Computed values

Within PBE+D4, Sr$_2$K$_5$Sb$_3$ (space group I4/mmm, no. 139) is found to have a formation energy per atom of -0.53 eV atom⁻¹. Mo$_2$W$_2$Te$_5$Se$_3$ (space group Cm, no. 8) was studied in PET-OMAD-S+D3(BJ) (machine-learned potential), where its compression modulus equals 68 GPa. The point defect v$_{Ge}^{×}$ in germanium selenide (GeSe) (space group Pnma, no. 62) ((100)-oriented, in-plane biaxial strain of +2%, supercell size 32 atoms) was studied in LDA, where its highest spin magnetic moment among all atomic sites equals 0.000 μ_B. Within PBEsol, the point defect Co$_{Li}$ in AgLiCl$_2$ (space group R$\bar{3}$m, no. 166) (sublattice concentration 1/7) is found to have a calculated largest spacing between adjacent energy levels near the Fermi level of 0.932 eV and a calculated E$_{LUMO}$ − E$_{HOMO}$ of 0.096 eV.